CoPd3 (Pm-3m) / LDA (VWN) (remark: doubtful) / mean Fermi velocity ⟨vF⟩ 2.167 10⁵ m/s
D022 InPd3 / DFT-PBEsol / mean Fermi velocity ⟨vF⟩ 6.181 10⁵ m/s
Co3Fe (Pm-3m, cubic) / DFT-PBEsol (remark: doubtful) / mean Fermi velocity ⟨vF⟩ 2.925 10⁵ m/s
TiCd (P4/nmm) / DFT-PBE (remark: doubtful) / mean Fermi velocity ⟨vF⟩ 3.728 10⁵ m/s
ordered Zr0.5Ti0.5N (P-6m2, hexagonal) / DFT-PBEsol (remark: doubtful) / mean Fermi velocity ⟨vF⟩ 4.292 10⁵ m/s
GeTe (P63/mmc, hexagonal) / DFT-PBEsol / mean Fermi velocity ⟨vF⟩ 6.694 10⁵ m/s
AgAl2Cu (P4mm, tetragonal) / DFT-PBEsol (remark: doubtful) / mean Fermi velocity ⟨vF⟩ 7.717 10⁵ m/s
Si2TaTi (Cmmm, orthorhombic) / DFT-r2SCAN (remark: doubtful) / mean Fermi velocity ⟨vF⟩ 4.786 10⁵ m/s
delafossite PdCoO2 (R-3m) / PW91 / mean Fermi velocity ⟨vF⟩ 3.709 10⁵ m/s